Calculations on Ag2SeCl6 (R-3, #148) with rev-vdW-DF2 yield a density of 3.96 g cm⁻³ and an energy above the lowest-energy combination of other phases of 10 meV per atom.

With r2SCAN meta-GGA, we obtain for Cr3Sr2As2O2 (I4/mmm, #139) a density of 5.57 g cm⁻³, a cohesive energy (E_coh) of 4.39 eV atom⁻¹ and an electronic DOS g(EF) of 0.37 per eV per atom.